Computed values

Formula; Symmetry; System; Theory; Remark; Result
rutile O₂W; P4₂/mnm, no. 136; -; r²SCAN; -; maximum phonon frequency at Γ (simulation cell) 730.3 cm-1
Ta-Co-Al compound TaCoAl; Cmmm, no. 65; P = 4.5 GPa; EAM (force field); doubtful: it relaxed to a cell whose proportions differ from the given one's by over 8%; cell volume per atom 14.4 Å^3/atom
ordered Nb₀.₂₅Ta₀.₇₅Co₂; P3m1, no. 156; -; LDA; -; "density ρ 12.86 g cm⁻³; average nearest-neighbour interatomic distance 2.453 Å; cell length a 4.661 Å; c-axis length 7.601 Å; ⟨dNN⟩ (Nb site, 16-fold coordination) 2.762 Å"
SbScSe2Te; R3m; -; PBE+D3(BJ); -; cell volume per atom 26.2 Å^3/atom